Q: What does DFT-r2SCAN give for trigonal In₂GaPAs₂ in P3m1, no. 156?
A: The calculated E_gap is 0.31 eV.

Q: What does WC give for orthorhombic BaAg₂SnS₄ in I222, no. 23?
A: The electron band mass is 0.29 m0.

Q: What does SevenNet-l3i5 (machine-learned potential) give for BaSrZr2O6 in Imm2 (+2.4% uniaxial strain along [001])?
A: The E_strain is 5.736 meV atom⁻¹ and the uniaxial tensile stress (negative in compression) is 5.174 GPa.

Q: What does DFT-PBEsol give for rhombohedral ordered Sc₀.₄In₀.₄Al₀.₂N in R3m, no. 160?
A: The hole eff. mass (directional harmonic avg.) is 0.564 m0.

Task: estimate the DFT (LDA) result for Sn5Ge4Si in Cm (+2% uniaxial strain along [010]).
Answer: density of states within about 0.2 eV of the Fermi energy 0.081 states/eV per atom, E_strain 3.043 meV atom⁻¹ and uniaxial tensile stress (negative in compression) 1.774 GPa

Task: estimate the DFT-r2SCAN result for NiO in P4/nmm.
Answer: calculated E_gap 0.00 eV
Measurements on NiO (phase not stated) find a band gap of 3.7 eV (from high-temperature measurements, conductivity and photoconductivity).

Q: What does RPBE give for orthorhombic K₂CoSe₂ in Ibam, no. 72 (spin-restricted)?
A: The calculated E_gap is 0.00 eV.

Q: What does HSE06@PBE give for LaYGa2O6 in P-3m1 (on the lattice of LaYLu2O6)?
A: The calculated E_gap is 2.74 eV.

Q: What does MEAM (force field) give for Mg2Al5 in I4/mmm (+1.2% uniaxial strain along [110])?
A: The volume per atom is 18.4 A^3/atom.

Q: What does DFT-PBEsol give for cubic Zn₃Ru₂ in P4₁32, no. 213?
A: The volume per atom is 14.0 A^3/atom.

Task: estimate the DFT-PBEsol result for tetragonal ordered PbS₀.₄Se₀.₄Te₀.₂ in I-4m2, no. 119 (remark: doubtful: the cell's symmetry or starting geometry may have kept it from a lower structure).
Answer: heat of formation -0.24 eV/atom

Task: estimate the DFT-PBE result for HfOHCl in Pmm2.
Answer: volume per atom 14.5 A^3/atom